Simulation summary

Compound & Space group & Case & Method & Enthalpy of formation [eV per atom] \\
\hline
orthorhombic Ba$_{24}$Th$_{7}$TiS$_{56}$ & Amm2, #38 & - & r2SCAN+rVV10 & -2.00 \\
orthorhombic indium titanate & Cmcm, #63 & - & r2SCAN+rVV10 & -2.38 \\
orthorhombic Au$_{2}$SiTe$_{3}$ & Cmc2$_{1}$, #36 & - & HSE06 & -0.08 \\
triclinic PbMg$_{8}$Si$_{7}$F$_{48}$ & P1, #1 & - & r2SCAN & -3.46 \\
trigonal Hf$_{4}$C$_{3}$Sb$_{2}$ & P$\bar{3}$m1, #164 & NSP calculation & r2SCAN & -0.88 \\
trigonal Cs$_{2}$Sc$_{6}$S$_{9}$ & P$\bar{3}$1m, #162 & - & r2SCAN & -2.10 \\
Mg2CdS3 & P-3m1 & - & r2SCAN & -1.35 \\
Ac49Ru & R-3m & - & PBEsol & 0.05 \\
tetragonal KGaSb$_{4}$Si$_{2}$Se$_{12}$ & P$\bar{4}$2c, #112 & - & r2SCAN+rVV10 & -0.48 \\
Zr3C2Te & P-3m1 & - & r2SCAN & -0.98 \\
monoclinic Mg$_{13}$TeS$_{12}$ & C2/m, #12 & - & r2SCAN & -1.60 \\
monoclinic PbGe$_{15}$O$_{32}$ & C2, #5 & - & r2SCANh & -1.72 \\
tetragonal CsBa$_{3}$(CN$_{2}$)(N$_{3}$)F$_{4}$ & P$\bar{4}$2$_{1}$m, #113 & - & r2SCAN+rVV10 & -2.15 \\
monoclinic Rb$_{2}$VSe$_{3}$ & C2/m, #12 & - & r2SCAN & -1.26 \\
tetragonal Pb$_{2}$ZnSi$_{2}$O$_{7}$ & P4$_{2}$/mnm, #136 & - & r2SCAN & -2.24 \\
orthorhombic BaAg$_{2}$SiTe$_{4}$ & I222, #23 & - & r2SCAN+rVV10 & -0.61 \\
Zr₂MoCN₂ & I4/mmm, #139 & - & r2SCAN & -1.22 \\
tetragonal Ni$_{2}$PdGe$_{2}$ & I4/mmm, #139 & - & r2SCAN & -0.25 \\
monoclinic Mg$_{4}$HgAl$_{2}$Se$_{8}$ & P2, #3 & - & r2SCAN & -1.14 \\
orthorhombic TiMoAl$_{2}$Si$_{2}$ & Amm2, #38 & - & r2SCAN & -0.39 \\
KLiCuPO4 & P1 & - & HSE06 & -2.01 \\
AgBi & Pmma & no spin & r2SCAN+rVV10 & 0.10 \\
orthorhombic CoNi$_{5}$Cu$_{5}$ZnH$_{6}$ & Pmmm, #47 & - & r2SCAN & 0.00 \\
orthorhombic Hf$_{5}$PdGe$_{2}$ & Cmcm, #63 & - & r2SCAN & -0.60 \\